| Compound | Space group | System | Method | Remark | Result |
|---|---|---|---|---|---|
| NbV₃O₄(AsO₄)₄ | P4 | - | r²SCAN+rVV10 | - | formation energy -1.96 eV per atom |
| Zr3CuO | Cmcm | - | r2SCAN meta-GGA | - | shear modulus 69 GPa; Young's modulus 180 GPa |
| BaNiO₃ | P6₃cm | temperature: 300 | HSE06 hybrid DFT | - | lattice thermal conductivity in its best direction at 300 K by the Boltzmann equation in HSE06 35.34 W/(m K); mean lattice thermal conductivity with one isotope of each element at 300 K by the Boltzmann equation in HSE06 15.94 W/(m K); share of the heat-carrying phonons' scattering that is by four-phonon collisions at 300 K by the Boltzmann equation in HSE06 7.9 %; free path beyond which half of the heat is carried at 300 K by the Boltzmann equation in HSE06 16.9 nm; lattice thermal conductivity along c at 300 K by the Boltzmann equation in HSE06 35.34 W/(m K) |
| InSiSe3 | P-31m | wavelength: 470, thickness: 400, diameter: 20, bias: 0.8, gap: HSE06, bands: semilocal, shift: -0.28 | HSE06, with r²SCAN's spin-orbit correction and a shift set by hand | with an input set by hand | calculated band gap in the photodiode 1.34 eV |
| SbOCl | R3̄ | - | r²SCAN+rVV10 | - | shear modulus 5 GPa; Young's modulus 14 GPa |
| WMoSe4 | P-6m2 | - | DD-RSH-CAM with spin-orbit coupling | - | calculated excess of the least direct gap over the band gap by DD-RSH-CAM 0.18 eV |
| CoMn₃N₄ | C2/m | (101) facet | r2SCAN meta-GGA | - | surface energy 0.93 J/m² |
| PbGdFeTiO₆ | Pc | - | HSE06, on the structure from r²SCAN | - | electronic permittivity in HSE06 5.91 |